tetragonal MgAg2SnTe4 [I-4, no. 82], [100] axis strained uniaxially by -2.4% by HSE06 -> theoretical direct band gap 1.147 eV, E_strained − E_unstrained 1.417 meV atom⁻¹, uniaxial stress (tension positive) -0.540 GPa
tetragonal W8AlC3 [P422, no. 89] by r2SCAN -> cell volume per atom 12.7 Å³/atom